Calculated properties

## an isolated pair of neutral Ta atoms, lowest electronic state found
scalar-relativistic r2SCAN results
highest occupied orbital energy (1.5 Å apart): -3.04 eV
highest occupied orbital energy (1.6 Å apart): -3.82 eV
highest occupied orbital energy (1.8 Å apart): -4.00 eV
highest occupied orbital energy (2 Å apart): -4.03 eV

## elemental silicon-I, complex of a substitutional N dopant and a substitutional Se dopant, charge +1, C3v symmetry, local vibrational mode: the only one, 2-fold degenerate
PBEsol at r2SCAN's lattice results
harmonic wavenumber (64-site cell): 683 cm-1